## Ni4Ir2In2C (P4/mmm)
DFT-r2SCAN results
remark: with spin-orbit coupling
energy relative to competing phases: 39 meV/atom

## titanite-type CaAlTaO<sub>5</sub>
DFT-r2SCAN results
E<sub>f</sub>: -3.3 eV/atom

## rhombohedral InSb<sub>2</sub>Te<sub>4</sub> (R-3m, #166)
vdW-DF3-opt2 results
cell volume per atom: 32 Å3/atom

## tetragonal Gd<sub>2</sub>Pt<sub>2</sub>Cd(110) slab (P4/mbm, #127)
DFT-r2SCAN results
surface energy per unit area: 1.3 J/m²